With r2SCAN, we obtain for RbTl(SH)2 (space group I4/m, no. 87) a principal EFG component V_zz at the Rb site of -1.26 ×10²¹ V/m², an EFG asymmetry (Rb) of 0.00, a magnitude of the Rb quadrupole coupling constant of 4.06 MHz, a highest nuclear quadrupole resonance frequency of rubidium of 2.03 MHz, a principal EFG component V_zz at the Tl site of -1.36 ×10²¹ V/m² and an EFG asymmetry (Tl) of 0.00.